Formula & System & Functional & Remark & Result \\
\hline
bare In0.5Ga0.5As(110) & etch step ClF3(g) → ClF (near the surface, with no covalent bond to it) + F (on 1 As) + F (on 1 In) (ClF3 breaking its Cl-F bond), 1.46 nm² cell & r²SCAN+rVV10 & its k-points omit Γ, so the gap may be too wide; the alloy is an ordered stand-in & energy of the highest occupied state of the initial slab, referenced to vacuum -5.39 eV; LUMO level of the slab before the etch step (E_vac = 0) -3.75 eV \\
α-cristobalite SiO2(101) with 4.9 single silanols per nm² & reaction O-H* + SiMe2(OMe)2 → O-SiMe2(OMe)* + MeOH (first ligand exchange), 1.63 nm² cell & r²SCAN+rVV10 & - & energy of the slab's highest occupied state with respect to vacuum prior to reaction -8.31 eV; vacuum-aligned lowest empty level of the slab before the surface reaction -1.60 eV; Δμz per cell at the TS relative to the surface before reaction (z along the outward normal) 0.88 e Å \\